[r2SCAN] Mg2RhIn3 (Pmma, orthorhombic): V_zz at the Rh nucleus = 4.30 ×10²¹ V/m², EFG asymmetry parameter η at the Rh site = 0.85
[r2SCAN] Nb6CP2 (C2/m) (remark: metallic, and in good metals electrons carry most of the heat): K/G = 1.96, v_l = 6.89 km s⁻¹, shear wave velocity = 3.80 km s⁻¹, average sound speed v_avg = 4.23 km s⁻¹, Θ_D = 509 K, glass limit of κ_lat = 1.3 W/m·K
[r²SCAN+rVV10] Ag3TaSe4 (P-43m, cubic): energy separation between the two highest valence bands = 0.00 eV
[r2SCAN] Na2GeOsO6 (P1, triclinic), recoil-free γ-ray resonance absorption by osmium-189: osmium isomer shift δ_IS (rel. to Ir-189 source) = -1.02 mm/s
[r2SCAN] Sc2NbFe9 (R-3m): magnetic moment at the Sc site = -0.59 μ_B, magnetic moment at the Nb site = -1.09 μ_B
[r2SCAN] Lu5Tl3 (P63/mcm, hexagonal): absorptive part of the interband relative permittivity at 3 eV = 9.4, absorptive part of the interband relative permittivity at 5 eV = 10
[r2SCAN] Ca2Co2Ir3B4 (Fmmm, orthorhombic): elastic tensor component C44 = 94.2 GPa, elastic tensor component C55 = 112 GPa, elastic tensor component C66 = 98.4 GPa
[r2SCAN] Ni5Cu5Zn2 (C2/m, monoclinic): absorptive part of the interband relative permittivity at 0.5 eV = 75, absorptive part of the interband relative permittivity at 0.75 eV = 52, absorptive part of the interband relative permittivity at 1 eV = 40, absorptive part of the interband relative permittivity at 1.25 eV = 32, absorptive part of the interband relative permittivity at 1.5 eV = 25, absorptive part of the interband relative permittivity at 2 eV = 18